Computed values

| Crystal | Symmetry | Theory | ρ [g/cm3] | Energy relative to the most stable decomposition products [meV atom⁻¹] | Density of states at the Fermi level [per eV per atom] |
|---|---|---|---|---|---|
| Sr₄O₃ | R3̄m, #166 | rev-vdW-DF2 | 4.49 | 91 | 0.36 |